First-principles data

formula, space group, method, formation energy [eV/atom]
Co9Si4B2, I-42m, r²SCAN, -0.34
DyMg2In3, Cmmm, r²SCAN, -0.38